Calculated properties

When SnSi2O6 (C222) is calculated with DFT-LDA, the ΔE_f is -2.57 eV/atom. When VMoS2Se2 (P3m1) is calculated with PBE+D3(BJ), the ΔE_f is -0.84 eV/atom. When ordered PdNiGe0.5Si1.5 (Pm) is calculated with DFT (PBEsol), the ΔE_f is -0.54 eV/atom. We ran rev-vdW-DF2 on ordered Ge0.5Sn0.5VC (P3m1) and found that its ΔE_f is 0.29 eV/atom. When Ti2SiGe (Pmmm) is calculated with DFT-LDA, the ΔE_f is -0.58 eV/atom. We ran r2SCAN meta-GGA on Pb4Ta4C5Ge3 (P3m1) (remark: doubtful: it includes the strain energy of another functional's geometry) and found that its ΔE_f is 0.77 eV/atom. When RuH3 (ruthenium hydride) (R-3c) is calculated with PET-OMat-S (machine-learned potential), the ΔE_f is 0.35 eV/atom. When AsInS2Te (Imm2) is calculated with r2SCAN+SOC (remark: doubtful: it includes the strain energy of another functional's geometry), the ΔE_f is -0.17 eV/atom.